PBEsol predicts that LiLu2NbO6 in #14 (remark: doubtful) has a harmonic mean of the directional hole effective masses of 2.723 m0.

LAK predicts that sodium antimonate (NaSbO3) in #63 (remark: doubtful) has a harmonic mean of the directional hole effective masses of 1.455 m0.

r2SCAN+D3(BJ) gives CBr2Se4 in Pna21 (+0.75% uniaxial strain along [010]) (remark: doubtful: it relaxed to a cell whose proportions differ from the given one's by over 8%) a harmonic mean of the directional hole effective masses of 2.876 m0, an energy relative to the unstrained structure of 0.061 meV/atom and a σ (uniaxial, tension positive) of 0.095 GPa.

LDA predicts that ordered Si0.5Ge0.5S2 in #82 ((100) biaxial strain, ε = -3%) has a harmonic mean of the directional hole effective masses of 1.040 m0.

PBEsol predicts that barium hexafluoroplumbate (BaPbF6) in #148 (remark: doubtful: two programs disagree under PBEsol) has a harmonic mean of the directional hole effective masses of 9.101 m0 and a VRH Poisson's ratio of 0.244.

r²SCAN predicts that SrGa2P2 in P63/mmc has a harmonic mean of the directional hole effective masses of 0.154 m0 and a median energy of optical transitions of 4.017 eV.

LMBJ predicts that CsKPdSi2 in #187 (remark: doubtful) has a harmonic mean of the directional hole effective masses of 0.723 m0.

AM05 predicts that barium zinc tungstate (Ba2ZnWO6) in #225 (using the Sr2ZnWO6 cell parameters) (remark: doubtful) has a harmonic mean of the directional hole effective masses of 0.753 m0.

r²SCAN gives La2CoAlO6 in #148 a harmonic mean of the directional hole effective masses of 3.392 m0.

LDA predicts that Sr2MgSe3 in P-3m1 (on the lattice of Sr2MgS3) has a harmonic mean of the directional hole effective masses of 0.340 m0.

WC predicts that InAl5AsSb5 in #156 has a harmonic mean of the directional hole effective masses of 0.137 m0.

PBEsol gives Ba4Al6O12Te in #217 (using the Sr4Al6O12Te cell parameters) (remark: doubtful) a harmonic mean of the directional hole effective masses of 2.109 m0.

LDA gives InGaTa2O8 in #8 a harmonic mean of the directional hole effective masses of 3.024 m0.

rev-vdW-DF2 gives TiN2O6F2 in #164 (remark: doubtful) a harmonic mean of the directional hole effective masses of 2.267 m0.

PBEsol gives BaAgLiSe2 in #67 (remark: doubtful) a harmonic mean of the directional hole effective masses of 0.599 m0.

PBEsol gives Ca2WSeO8 in P2/c (+1.5% uniaxial strain along [100]) a harmonic mean of the directional hole effective masses of 2.245 m0, an energy relative to the unstrained structure of 0.644 meV/atom and a σ (uniaxial, tension positive) of 1.248 GPa.

LDA gives Li2V2Se3S in #156 a harmonic mean of the directional hole effective masses of 1.228 m0.

LDA gives Pb4Cd2O4BrCl3 in P1 (+1.5% biaxial strain in the (010) plane, other dimensions held) a harmonic mean of the directional hole effective masses of 1.404 m0.

non-SCC DFTB+LJ (tight binding) gives r-BN in R3m (at 1.5 GPa) a harmonic mean of the directional hole effective masses of 0.950 m0.

r²SCAN predicts that lutetium fluoride (LuF3) in #59 (using the LaF3 cell parameters) (remark: doubtful: it relaxed to a cell whose proportions differ from the given one's by over 8%) has a harmonic mean of the directional hole effective masses of 2.335 m0.

r²SCAN predicts that Ti2P2O9 in #14 (under uniaxial strain of -1.6% in the [010] direction) (remark: doubtful) has a harmonic mean of the directional hole effective masses of 4.846 m0.

PBEsol predicts that Ac2HfN2S2 in #139 (under uniaxial strain of +1.5% in the [001] direction) has a harmonic mean of the directional hole effective masses of 0.342 m0, an energy relative to the unstrained structure of 2.099 meV/atom and a σ (uniaxial, tension positive) of 2.289 GPa.

TASK predicts that HfPdPb in #216 has a harmonic mean of the directional hole effective masses of 0.331 m0.

r2SCAN+D3(BJ) predicts that Mg3Y2LuN3O3 in #12 (using the Mg3LuSc2N3O3 cell parameters) has a harmonic mean of the directional hole effective masses of 0.289 m0.